DFT results

rev-vdW-DF2 run on tetragonal Co4 Ta5 W1 (P4/mmm), at 3 GPa finished: DOS near EF (about ±0.2 eV) = 1.069 states/eV per atom
DFT-HSE06 run on hexagonal Pd1 Se2 Ti6 (P6̄2m), on the lattice of Zr6PdSe2 finished: DOS near EF (about ±0.2 eV) = 0.439 states/eV per atom
DFT-HSE06 run on Ta2Nb7 (C2/m), at 2 GPa finished: DOS near EF (about ±0.2 eV) = 1.120 states/eV per atom
MS-B86bl run on hexagonal Cd3 Ga3 Ge2 Pt1 (P6̄2m), at 6 GPa (remark: doubtful) finished: DOS near EF (about ±0.2 eV) = 0.400 states/eV per atom
DFT-r2SCAN run on B2 CoFe (Pm3̄m), +3% biaxial strain in the (110) plane finished: DOS near EF (about ±0.2 eV) = 0.312 states/eV per atom, Fermi-surface average of vF = 6.909 10⁵ m/s, spin polarization near the Fermi level = -16.41 %, maximum atom-resolved spin moment = 3.135 μ_B, μ_orb of the most magnetic element = 0.046 μ_B, elastic strain energy = 24.67 meV/atom [expt.: unstrained CoFe (Pm-3m): ordered moment = 2.9 μB (for Fe)]
vdW-DF2 run on orthorhombic Cd2 Ge1 La2 (Cmcm) finished: DOS near EF (about ±0.2 eV) = 0.943 states/eV per atom
DFT-HSE06 run on orthorhombic Al4 Cu1 Ru3 (Cmmm) finished: DOS near EF (about ±0.2 eV) = 0.176 states/eV per atom
DFT-PBEsol run on Sc3N (R-3c), -1% biaxial strain in the (10-10) plane finished: DOS near EF (about ±0.2 eV) = 1.287 states/eV per atom, elastic strain energy = 2.097 meV/atom, average of the two in-plane principal stresses (tension taken as positive) = -1.904 GPa
SCAN run on cubic CaVO3 (Pm-3m) finished: DOS near EF (about ±0.2 eV) = 0.304 states/eV per atom, spin polarization near the Fermi level = 67.33 %
TASK run on cubic Mo7 Ni1 (Im3̄m) finished: DOS near EF (about ±0.2 eV) = 0.773 states/eV per atom
DFT-r2SCAN run on hexagonal Bi2 Hf3 Ru1 Zr3 (P6̄2m) finished: DOS near EF (about ±0.2 eV) = 0.872 states/eV per atom
PBEsol+SOC run on trigonal Cr2 Pd1 Te6 (P3̄1m), +1% uniaxial strain along [11-20] finished: DOS near EF (about ±0.2 eV) = 0.460 states/eV per atom, maximum atom-resolved spin moment = 2.791 μ_B, maximum on-site orbital magnetic moment (absolute value) = 0.013 μ_B
TM run on V2FePt5 (Cmmm) (remark: doubtful) finished: DOS near EF (about ±0.2 eV) = 0.758 states/eV per atom, spin polarization near the Fermi level = -46.29 %, maximum atom-resolved spin moment = 2.823 μ_B
DFT-r2SCAN run on tetragonal Cu1 La1 Ni1 Si2 (P4/nmm), +0.5% biaxial strain in the (001) plane finished: DOS near EF (about ±0.2 eV) = 0.372 states/eV per atom, elastic strain energy = 0.466 meV/atom, average of the two in-plane principal stresses (tension taken as positive) = 0.958 GPa
MS-B86bl run on triclinic Ag7 Al1 (P1̄) finished: DOS near EF (about ±0.2 eV) = 0.273 states/eV per atom
rev-vdW-DF2 run on hexagonal Au2 Nb1 (P6/mmm), -4.5% biaxial strain in the (11-20) plane, other dimensions held finished: DOS near EF (about ±0.2 eV) = 0.302 states/eV per atom, elastic strain energy = 119.0 meV/atom, average of the two in-plane principal stresses (tension taken as positive) = -27.92 GPa